Computed values

At the r2SCAN level, CuNi2Co (P4/mmm) (remark: metallic, and in good metals electrons carry most of the heat) shows a ratio of bulk modulus to shear modulus of 2.30, a speed of sound (longitudinal) of 5.84 km s⁻¹, a shear sound velocity of 3.07 km s⁻¹, an average elastic wave velocity v_m of 3.43 km s⁻¹, a characteristic Debye temperature Θ of 462 K and an amorphous limit of the lattice thermal conductivity of 1.4 W/mK.
At the r2SCAN level, Al3Co2Y (P6/mmm) (remark: metallic, and in good metals electrons carry most of the heat) shows a ratio of bulk modulus to shear modulus of 1.56, a speed of sound (longitudinal) of 6.52 km s⁻¹, a shear sound velocity of 3.83 km s⁻¹, an average elastic wave velocity v_m of 4.25 km s⁻¹, a characteristic Debye temperature Θ of 505 K and an amorphous limit of the lattice thermal conductivity of 1.3 W/mK.
At the r2SCAN level, YLa2CaS4 (P2/m) (remark: metallic, and in good metals electrons carry most of the heat) shows a ratio of bulk modulus to shear modulus of 1.74, a speed of sound (longitudinal) of 5.53 km s⁻¹, a shear sound velocity of 3.15 km s⁻¹, an average elastic wave velocity v_m of 3.50 km s⁻¹, a characteristic Debye temperature Θ of 363 K and an amorphous limit of the lattice thermal conductivity of 0.80 W/mK.
According to r2SCAN+rVV10, Zr3Se4 (P63/m) (remark: metallic, and in good metals electrons carry most of the heat) has a ratio of bulk modulus to shear modulus of 1.70, a speed of sound (longitudinal) of 4.53 km s⁻¹, a shear sound velocity of 2.60 km s⁻¹, an average elastic wave velocity v_m of 2.89 km s⁻¹, a characteristic Debye temperature Θ of 294 K and an amorphous limit of the lattice thermal conductivity of 0.63 W/mK.